crystal, symmetry, functional, result
rhombohedral Cs3Ce3PaSe8, R-3m, r²SCAN+rVV10, dNN(Pa–Se) 2.88 Å; dNN(Ce–Se) 2.98 Å; dNN(Cs–Se) 3.62 Å
monoclinic TlHg5Cl11, C2/m, r²SCAN+rVV10, "chlorine 3p band centre (filled states only, valence band top at zero) -1.74 eV"
orthorhombic Ca2In3Sn3, Pmmm, r²SCAN, bare Drude plasma energy 7.00 eV; smallest principal value of unscreened ħω_p 6.61 eV; Q_LSP (−ε′/ε″) at 633 nm 1.4; solar absorptance of an opaque sample 19 %; daylight transmittance of a 10 nm film 22 %; absorptive part ε2 of the interband dielectric function averaged from 800 to 2500 nm 45
rhombohedral Na2LiScCl6, R3, r²SCAN, "Sc 3d electron count per atom (filled states) 1.5; Cl 3p electron count per atom (filled states) 5.6; chlorine 3p band centre (filled states only, valence band top at zero) -1.13 eV"